Simulation summary

alpha-aluminum(III) oxide [R-3c], Y_Al-H_i pair, charge 0, spin 1/2, about C1 symmetry, nucleus: O with 4 Al at 1.85 to 1.98 Å and 1 H at 2.06 Å, 2.06 Å from the atom with the most spin; HSE (remark: this charge is never the stable one); net p spin on the atom (in its PAW sphere) 0.040 electrons
HfSiO4 [I41/amd], Y on Hf's site next to interstitial H, charge +1, spin 1/2, about C1 symmetry, nucleus: O with 1 Si at 1.66 Å and 2 Hf at 2.20 to 2.26 Å, 2.43 Å from the atom with the most spin; HSE; net p spin on the atom (in its PAW sphere) 0.252 electrons
rutile GeO2 [P42/mnm], N on O's site next to N on O's site, charge 0, spin 1, about C2h symmetry, nucleus: O with 3 Ge at 1.88 to 1.92 Å, 2.69 Å from the atom with the most spin, mean of 4 alike; HSE; net p spin on the atom (in its PAW sphere) 0.014 electrons
wurtzite AlN [P63mc], B on Al's site next to Y on Al's site, charge +1, spin 1/2, about Cs symmetry, nucleus: N with 3 Al at 1.91 to 1.94 Å and 1 Y at 2.96 Å, with the most spin; HSE; net p spin on the atom (in its PAW sphere) 0.511 electrons
HfO2 [Pca21], F on O's site next to La on Hf's site, charge +1, spin 1/2, on the O site with 3 Hf at a mean 2.10 Å, about C1 symmetry, nucleus: O with 1 O at 2.07 Å and 4 Hf at 2.19 to 2.33 Å, 2.07 Å from the atom with the most spin; HSE (remark: a lower, rearranged state exists; the electron may be partly the host's own); net p spin on the atom (in its PAW sphere) 0.347 electrons
α-gallium mononitride, In_Ga-V_Ga pair, charge -1, spin 1, about Cs symmetry, nucleus: N with 2 Ga at 1.85 Å and 1 In at 2.04 Å, 3.3 Å from the atom with the most spin; HSE; net p spin on the atom (in its PAW sphere) 0.074 electrons
hafnium zirconate [Pc], F_O-La_Zr pair, polar orthorhombic phase, Hf and Zr in alternate (001) planes, charge +1, spin 1/2, on the O site with 2 Hf and 1 Zr at a mean 2.11 Å, about C1 symmetry, nucleus: O with 1 O at 2.07 Å, 1 Hf at 2.09 Å, 1 Zr at 2.12 Å and 1 La at 2.32 Å, with the most spin; HSE (remark: a lower, rearranged state exists); net p spin on the atom (in its PAW sphere) 0.455 electrons
monoclinic zirconium(IV) oxide [P2_1/c], Ge_Zr-Ge_Zr pair, charge -1, spin 1/2, about C1 symmetry, nucleus: O with 1 Ge at 1.84 Å and 2 Zr at 2.07 to 2.15 Å, 1.84 Å from the atom with the most spin; HSE (remark: this charge is never the stable one); net p spin on the atom (in its PAW sphere) 0.067 electrons
rutile tin(IV) oxide [P4_2/mnm], Mn_Sn defect, charge -1, spin 2, about C2h symmetry, nucleus: O with 1 Mn at 1.95 Å and 2 Sn at 2.07 to 2.08 Å, 1.95 Å from the atom with the most spin, mean of 2 alike; HSE; net p spin on the atom (in its PAW sphere) -0.024 electrons
beta-gallium sesquioxide, S_O defect, charge +3, spin 1/2, on the O site with 3 Ga at a mean 1.91 Å, about C1 symmetry, nucleus: O with 3 Ga at 1.80 to 1.95 Å, 2.96 Å from the atom with the most spin; HSE (remark: this charge is never the stable one); net p spin on the atom (in its PAW sphere) 0.029 electrons
bixbyite yttrium sesquioxide, Zr_Y-Zr_Y pair, charge -1, spin 1/2, on the Y site with 6 O at a mean 2.28 Å and the Y site with 6 O at a mean 2.28 Å, about C1 symmetry, nucleus: O with 4 Y at 2.23 to 2.31 Å, 4.07 Å from the atom with the most spin; HSE; net p spin on the atom (in its PAW sphere) 0.008 electrons
boron nitride [F-43m], Co_B defect, charge +1, spin 1/2, about Cs symmetry, nucleus: N with 4 B at 1.54 to 1.57 Å, 3.97 Å from the atom with the most spin; HSE; net p spin on the atom (in its PAW sphere) 0.010 electrons